With GGA-PBEsol, we obtain for ScIrAg6 [Fm-3m] (on the lattice of ScIrRh6) an electron-phonon coupling constant λ of 0.225 and an electrons' mean free path at 300 K of 8.219 nm.
Calculations on tantalum molybdenum nitride (Ta5MoN6) [Imm2, No. 44] with r²SCAN yield an electron-phonon coupling constant λ of 0.316 and an electrons' mean free path at 300 K of 11.22 nm.
With r²SCAN, we obtain for the Nb-Ti-Mo compound NbTiMo4 [Cmmm, No. 65] an electron-phonon coupling constant λ of 0.258 and an electrons' mean free path at 300 K of 13.79 nm.
With r²SCAN, we obtain for the Ti-Cu-Ga compound TiCu2Ga [Fm-3m, No. 225] (on the lattice of TiCu2Al) an electron-phonon coupling constant λ of 0.329 and an electrons' mean free path at 300 K of 6.321 nm.
Calculations on TaMoAs2 [Imm2] (+1% biaxial strain in the (100) plane) with GGA-PBEsol yield an electron-phonon coupling constant λ of 0.302 and an electrons' mean free path at 300 K of 7.630 nm.
With GGA-PBEsol, we obtain for Ta3WCN3 [Pm, No. 6] (remark: doubtful) an electron-phonon coupling constant λ of 0.055 and an electrons' mean free path at 300 K of 55.30 nm.
With GGA-PBEsol, we obtain for the Sc-Ti-Zn compound Sc3TiZn4 [P4/mmm, No. 123] (remark: doubtful) an electron-phonon coupling constant λ of 0.288.
Calculations on Zn3Ge [Pm-3m] (on the lattice of Cu3Ge) with r²SCAN yield an electron-phonon coupling constant λ of 0.384 and an electrons' mean free path at 300 K of 17.93 nm.
With r²SCAN, we obtain for lanthanum gallium silicide (La2GaSi) [Pmc21, No. 26] an electron-phonon coupling constant λ of 0.524 and an electrons' mean free path at 300 K of 2.281 nm.
Calculations on cobalt nickel silicide (CoNi3Si8) [Cmmm, No. 65] with r²SCAN yield an electron-phonon coupling constant λ of 0.153 and an electrons' mean free path at 300 K of 33.47 nm.
With GGA-PBEsol, we obtain for lanthanum ruthenium phosphide (La2RuP) [Amm2, No. 38] (remark: doubtful) an electron-phonon coupling constant λ of 1.595 and an electrons' mean free path at 300 K of 1.363 nm.
With GGA-PBEsol, we obtain for Nb2Ru2CN [Pm, No. 6] (on the lattice of Mo2Ru2CN) an electron-phonon coupling constant λ of 0.737 and an electrons' mean free path at 300 K of 2.394 nm.